When ZrCo₆Ge₄Si₂ (P6̄m2) is calculated with DFT (r2SCAN), the mass density is 8.075 g/cm3, the avg. NN distance rNN is 2.395 Å, the cell length a is 4.978 Å, the c-axis length is 7.586 Å and the mean distance between the zirconium site and the 20 closest atoms is 2.998 Å.